First-principles data

Crystal; Space group; Method; Remark; Result
AlH5Sr; #57; r²SCAN; the crystal is unstable; ΔE for H2 release 0.38 eV per molecule
H8NaNi4; #12; r²SCAN; the crystal is unstable; ΔE for H2 release -0.08 eV per molecule
BH3Li; #12; r²SCAN; the crystal is unstable; ΔE for H2 release 0.56 eV per molecule
Mg2Ni2H5; P4/mmm; r²SCAN; the crystal is unstable; ΔE for H2 release -2.04 eV per molecule
Ba2H6Pt; #64; r²SCAN; -; "ΔE for H2 release 1.16 eV per molecule; first-step weight loss due to H2 release 0.42 %"
sodium alanate (NaAlH4); #88; r²SCAN; -; "ΔE for H2 release 0.32 eV per molecule; first-step weight loss due to H2 release 2.24 %"
BH5Na2; #160; r²SCAN; the crystal is unstable; ΔE for H2 release 0.58 eV per molecule
H5Ti4; #111; r²SCAN; the crystal is unstable; ΔE for H2 release 1.41 eV per molecule
Cs2SiH6; Fm-3m; r²SCAN; -; "ΔE for H2 release 0.68 eV per molecule; first-step weight loss due to H2 release 1.68 %"
H6Mg2Sr; #123; r2SCAN+rVV10; the crystal is unstable; ΔE for H2 release 0.78 eV per molecule
NaMgH3; Pm-3m; r²SCAN; the crystal is unstable; ΔE for H2 release 0.83 eV per molecule
H6LiRb2Ru; #164; r²SCAN; the crystal is unstable; ΔE for H2 release 0.46 eV per molecule
AlH6La; #166; r²SCAN; -; "ΔE for H2 release 0.46 eV per molecule; first-step weight loss due to H2 release 1.76 %"
CaH6IrNa; #216; r²SCAN; -; "ΔE for H2 release 1.55 eV per molecule; first-step weight loss due to H2 release 1.67 %"
H5Rb3Zn; #140; r²SCAN; -; "ΔE for H2 release 1.03 eV per molecule; first-step weight loss due to H2 release 0.31 %"